Computed values

compound  symmetry  system  method  remark  result
EuCrO4  I41/amd  at 300 K  DFT (r2SCAN)  -  percentage ratio of third-order to harmonic forces under classical thermal sampling 16; four-phonon percentage of the total scattering rate of heat-carrying phonons 9; 100 × κ$_C$/(κ$_P$ + κ$_C$) 3
BiPSnSr$_2$  P2$_1$/m  -  r2SCAN+SOC  The undoped crystal's own electrons and holes change the coefficient by 10 μV/K or more up to 10¹⁹ per cm³ at 600 K and up to 10²⁰ at 900 K, and the second set's often at heavier doping and lower temperature too. Those values, of which some even have their sign reversed, hang on the gap, and on giving electrons and holes the same relaxation time. r2SCAN usually makes a gap too narrow. HSE06 gives these bands a gap of 0.40 eV  Seebeck coefficient S of the undoped material at 300 K -341 μV K⁻¹; Seebeck coefficient S of the undoped material at 600 K -231 μV K⁻¹; Seebeck coefficient S of the undoped material at 900 K -186 μV K⁻¹